First-principles data

Within DFT (PBE), Na2ZnAs [Cmcm] is found to have a density of 3.37 g/cm³, an energy above competing phases of 121 meV/atom, a cohesive energy of 1.82 eV/atom and a states at Fermi level of 0.39 per eV per atom. PbCO₃ [P2₁/m] was studied in hybrid DFT (HSE06), where its theoretical least direct gap equals 5.43 eV. In experiments on PbCO3 (Pnma), the band gap is 4.4 eV. Within DFT (r2SCAN), YCo₄ [I4/mmm] is found to have a density of 7.28 g/cm³, an energy above competing phases of 57 meV/atom, a cohesive energy of 4.66 eV/atom and a states at Fermi level of 0.66 per eV per atom. Within r2SCAN+U, CrF₃ [Fd3̄m] is found to have a density of 2.75 g/cm³ and an energy above competing phases of 19 meV/atom. In the lab, CrF3 (rhombohedral, R-3c) shows a density of 3.8 g/cm³.